Crystal, Space group, Method, Volume [Å³ per atom]
tetragonal Sn2Mo, "I4/mcm, #140", r2SCAN+SOC, 20.8